Simulation summary

crystal & case & theory & remark & Zr 3d binding energy shift with respect to the same atom without the defect [eV] & contribution of initial-state effects to the zirconium 3d XPS shift compared with the same atom without the defect [eV] & final-state contribution to the Zr 3d core-level shift relative to the same atom without the defect [eV] \\
\hline
non-crystalline ZrO2 layer over a non-crystalline Al2O3 underlayer & Zr atom (bonded to 6 O at 2.02 to 2.24 Å; 2.1 Å from the defect's centre; 0.8 Å into the amorphous ZrO2 from the interface) at an O vacancy (charge +2; 1.9 Å into the amorphous ZrO2 from the interface) in a stack & PBEsol ΔSCF on HSE06 geometries & atoms' shifts narrowly missed their lab check; one small model of the interface; includes a wider rearrangement of the stack; atoms move off their sites; the defect has rebonded away from its first site & 0.57 & 0.58 & -0.01 \\